Formula, System, Functional, Remark, NQCC C_Q for ¹⁷O [MHz]
low-density non-crystalline InGaZnO4 (mass density 5.53 g/cm³), "O atom (bonded to 1 In, 1 Ga and 1 Zn; 2.68 Å from the defect) at an O vacancy holding one H (charge -1; as H on metal; the missing O was bonded to 1 In, 1 Ga and 2 Zn; nearest metals Ga at 1.9 Å, Zn at 2.0 Å, In at 2.2 Å, Zn at 2.7 Å and Ga at 3.5 Å)", HSE06 on r²SCAN geometries, "such values missed their lab check; a learned potential made the glass; it may ionize in a larger cell; metals trap two of the electrons, and in HSE06 such forms are almost never as stable as charge +1", 5.92